First-principles data

crystal	space group	theory	remark	zone-center transverse-optic mode frequency ω$_{TO}$ [1/cm]	experiment
BN	F-43m	revTPSS	-	1024	zone-centre TO phonon 1060 cm⁻¹ (cubic)
zinc blende InSb	-	GGA-PBE	-	165	zone-centre TO phonon 185 cm⁻¹ (zincblende, k = 0)
spinel ZnGa$_{2}$O$_{4}$	Fd-3m	r²SCAN	the highest polar mode's	558	-
rock-salt SnTe	Fm-3m	HSE06+D3	negative for an imaginary frequency, though too near zero to be told from a real one	-14.9	zone-centre TO phonon 3.2 meV, or 25.8 cm⁻¹ (rock salt, 4 K)
tetragonal TbPO$_{4}$	-	r2SCAN+rVV10	the highest polar mode's	1060	-
NaCl-type RbBr	-	r2SCAN+D4	-	90.7	zone-centre TO phonon 88 cm⁻¹ (infrared reflectivity oscillator fit)
rock-salt NbC	Fm-3m	MS2	-	544	zone-centre TO phonon 17 THz (zone-centre optical mode, TO and LO not distinguished)
spinel CdCr2O4	Fd-3m	PBE+U	the highest polar mode's	562	-
FePS$_{3}$	C2/m	GGA-PBE	the highest polar mode's	551	-
wurtzite CdSe	P63mc	revPBE+D3	the highest polar mode's	172	zone-centre TO phonon 170 cm⁻¹ (wurtzite, E1)
rock salt TiN	Fm-3m	MS2	-	546	-
alpha-MoO$_{3}$	Pnma	DFT-LDA	the highest polar mode's	1037	-